Task: estimate the r²SCAN result for interstitial Cr in WN (Pm-3m).
Answer: net Bader charge of chromium 1.53 e, Cr magnetic moment 2.35 μ_B, Ω_rel 7.7 Å3 and shortest chromium-nitrogen distance 2.02 Å